At the HSE level, Mn2MgGe4O12 (space group #5) shows a computed minimum direct band gap of 2.76 eV. At the r2SCAN+rVV10 level, Bi2Rb2CsBr9 (space group #164) shows a ΔEf of -1.4 eV per atom. According to r²SCAN, Ag6Au5Bi (space group Cmmm) has an average interband ε₂ between 800 and 2500 nm of 61. At the r²SCAN level, IrMgCa4 (space group #15) shows a L* value of 80, an a* (CIELAB colour) of 4, a CIE b* of 11 and a CIELAB chroma C* of 12. According to r²SCAN, ZnCu2CoSc4 (space group #166) has a position of the reflectivity dip of 410 nm and a reflectance at the local minimum of the reflection spectrum of 36 %. At the r2SCAN+U shifted to the HSE06 gap level, Rb2BaFeO4 (space group I-4) shows a real part of the refractive index at 589 nm with the electric field perpendicular to c of 2.02 and a n (E ∥ c, λ = 589 nm) of 1.78. According to r²SCAN, ReMo4V5 (space group #123) has an average net Bader charge per V atom of 0.73 e, an average net Bader charge per Mo atom of -0.61 e and an average net Bader charge per Re atom of -1.19 e. At the r2SCAN+U level, α-MnMoO4-type VCrO4 (space group #12) shows an elastic constant C46 of 6.8 GPa.